Calculated properties

Crystal, Symmetry, Functional, Magnetization M [μ_B/atom]
BeBaGe, P6₃/mmc, PBEsol, 0.00
stannite ZnCu₂SiTe₄, I4̄2m, HSE06, 0.00
tetragonal zircon BiVO4, I41/amd, r²SCAN+U, 0.00
ZrHfSr₂N₄, R3̄m, HSE06, 0.00
LiAu2Tl, Cmcm, r2SCAN, 0.00
GaCo₈Fe₄Mn₃, Pm3̄m, r2SCAN, 2.04
Sn₂CdGeSe₄, R3m, r2SCAN, 0.00
BaSiAt, I4̄, r2SCAN, 0.00
Ta₆Ba₃Si₄O₂₆, P6̄2m, r2SCAN, 0.00
GaGeAs, Pmn2₁, r²SCAN+rVV10, 0.00
SnPbO₃, R3c, r²SCAN+rVV10, 0.00
Zn₂MgO₃, Cmc2₁, HSE06, 0.00
calcite-type ScBO3, R-3c, r²SCAN+rVV10, 0.00
LaOSe, I4₁/acd, r2SCAN, 0.00
SnAg₃, Pm3̄m, r²SCAN+rVV10, 0.00
GaCuNi₈Co₆, I4/mmm, r2SCAN, 1.02